Computed values

compound; system; theory; remark; result
methylated amorphous SiO2 (a model of SiOCH), with 2.8 Si-CH3 and 1.4 OH per nm², carrying the product of O-H* + CoCp2 → O-Co(C5H5)* + CpH; reaction Co(C5H5)* + H2 → CoH* + CpH, 1.45 nm² periodic slab model; rev-vdW-DF2//r²SCAN+rVV10; "not checked against measurements; a spin crossing wasn't calculated; one patch of a glass that a learned potential made; the precursor's own reaction is doubtful; the slab may have a lower form"; "activation energy from the adsorbed state 0.67 eV; ΔE_TS (vs. separated reactants) -0.06 eV"
bare Cu(111); "reaction Ru(EtCp)2 → Ru(EtCp)* + EtCp* (Ru(EtCp)2 = bis(ethylcyclopentadienyl)ruthenium) at a full inhibitor layer of butyltrihydroxysilane (bound by Si(nBu)(OH)3 → SiC4H11O3* + ½ H2; 5.4 per nm²), less one molecule per cell,, 1.48 nm² cell, gas at 10 Pa"; transition-state theory on optB88-vdW//r²SCAN+rVV10; "not checked against measurements; a surface atom is drawn up, over an unknown barrier; from a constrained structure, not a true saddle; the final products' energy is unknown; the inhibitors move aside, over an unknown barrier; the reference layer relaxed to a lower form; with estimated vibrations"; "log10 of the site-normalised net rate (s⁻¹) at 150 °C, parallel reactions not considered -34.2; log10 of the site-normalised net rate (s⁻¹) at 250 °C, parallel reactions not considered -27.7; log10 of the site-normalised net rate (s⁻¹) at 350 °C, parallel reactions not considered -23.3"
bare amorphous HfO2; reaction Mo(CO)6 → MoC6O6* (in which its C bonds to the surface's O), 1.19 nm² cell; ωB97M-V//r²SCAN+rVV10; "not checked against measurements; one patch of a glass that a learned potential made"; energy change of reaction from isolated reactants to adsorbed products -1.23 eV
bare TiN(100) surface; "Mo(CO)6 adsorbed on a full inhibitor layer of methanesulfonic acid (bound by MeSO3H → CH3SO3* + ½ H2; 5.6 per nm²), 1.78 nm² periodic slab model"; r²SCAN+rVV10; not checked against measurements; molecular ΔE_ads (negative for binding) -0.36 eV